DFT results

formula	system	functional	offset ΔQ of the potential energy curve minima for charge states 0 and -1 [amu^½ Å]	maximum ionic displacement between the 0 and -1 charge states [Å]
baddeleyite-type HfO2	Hg_Hf center, M_tot = 0 μ_B at q = 0, M_tot = 1 μ_B at q = -1	HISS	5.17	0.80